* tetragonal Hf4CuP in P4/mcc: DFT (r2SCAN) states at the Fermi level per eV per atom of its element (Hf 5d) 0.94, states at the Fermi level per eV per atom of its element (Cu 3d) 0.15, states at the Fermi level per eV per atom of its element (P 3p) 0.12
* cubic Rh3VS4 in P-43m: DFT (r2SCAN) states at the Fermi level per eV per atom of its element (Rh 4d) 0.49, states at the Fermi level per eV per atom of its element (V 3d) 0.41, states at the Fermi level per eV per atom of its element (S 3p) 0.15
* Fe6AlGe in P4/mmm: DFT (r2SCAN) states at the Fermi level per eV per atom of its element (Fe 3d) 0.57, states at the Fermi level per eV per atom of its element (Al 3p) 0.25, states at the Fermi level per eV per atom of its element (Ge 4s) 0.050, states at the Fermi level per eV per atom of its element (Ge 4p) 0.25
* tetragonal CrPd3Au12 in P4/mmm: DFT (r2SCAN) states at the Fermi level per eV per atom of its element (Cr 3d) 0.40, states at the Fermi level per eV per atom of its element (Pd 4d) 0.23, states at the Fermi level per eV per atom of its element (Au 5d) 0.14
* orthorhombic Mg2ZnIn in Pmmm: DFT (r2SCAN) states at the Fermi level per eV per atom of its element (Zn 3d) 0.007, states at the Fermi level per eV per atom of its element (In 5s) 0.092, states at the Fermi level per eV per atom of its element (In 5p) 0.47
* monoclinic NdRuSi2 in P2_1/m: DFT (r2SCAN) states at the Fermi level per eV per atom of its element (Nd 5d) 0.55, states at the Fermi level per eV per atom of its element (Ru 4d) 0.45, states at the Fermi level per eV per atom of its element (Si 3p) 0.21
* tetragonal Zr4RhPt in I422: DFT (r2SCAN) states at the Fermi level per eV per atom of its element (Zr 4d) 1.41, states at the Fermi level per eV per atom of its element (Rh 4d) 0.44, states at the Fermi level per eV per atom of its element (Pt 5d) 0.25
* tetragonal Fe2Ni5Al in I4/mmm: DFT (r2SCAN) states at the Fermi level per eV per atom of its element (Fe 3d) 0.52, states at the Fermi level per eV per atom of its element (Ni 3d) 0.59, states at the Fermi level per eV per atom of its element (Al 3p) 0.24
* Co2NiZnN in P4/mmm: DFT (r2SCAN) states at the Fermi level per eV per atom of its element (Co 3d) 0.72, states at the Fermi level per eV per atom of its element (Ni 3d) 0.34, states at the Fermi level per eV per atom of its element (Zn 3d) 0.002, states at the Fermi level per eV per atom of its element (N 2p) 0.085
* triclinic Ni2PtSe4 in P-1: DFT (r2SCAN) states at the Fermi level per eV per atom of its element (Ni 3d) 0.75, states at the Fermi level per eV per atom of its element (Pt 5d) 0.38, states at the Fermi level per eV per atom of its element (Se 4p) 0.39
* monoclinic La2Mg3Ni2In in Cm: DFT (r2SCAN) states at the Fermi level per eV per atom of its element (La 5d) 0.68, states at the Fermi level per eV per atom of its element (La 4f) 0.069, states at the Fermi level per eV per atom of its element (Ni 3d) 0.30, states at the Fermi level per eV per atom of its element (In 5s) 0.022, states at the Fermi level per eV per atom of its element (In 5p) 0.45
* monoclinic BaSr5Pt3 in P2/m: DFT (r2SCAN) states at the Fermi level per eV per atom of its element (Ba 5d) 0.30, states at the Fermi level per eV per atom of its element (Sr 4d) 0.26, states at the Fermi level per eV per atom of its element (Pt 5d) 0.040
* tetragonal La5Sb2AsN in P4/mmm: r²SCAN+rVV10 states at the Fermi level per eV per atom of its element (N 2p) 0.049
* orthorhombic Mg3RhSn2 in Immm: DFT (r2SCAN) states at the Fermi level per eV per atom of its element (Rh 4d) 0.47, states at the Fermi level per eV per atom of its element (Sn 5s) 0.033, states at the Fermi level per eV per atom of its element (Sn 5p) 0.67
* Sc5Pt2Ga5 in C2/m: DFT (r2SCAN) states at the Fermi level per eV per atom of its element (Sc 3d) 0.62, states at the Fermi level per eV per atom of its element (Pt 5d) 0.21, states at the Fermi level per eV per atom of its element (Ga 4s) 0.023, states at the Fermi level per eV per atom of its element (Ga 4p) 0.37
* monoclinic Pt5B in P2_1/c: DFT (r2SCAN) states at the Fermi level per eV per atom of its element (Pt 5d) 0.76, states at the Fermi level per eV per atom of its element (B 2p) 0.088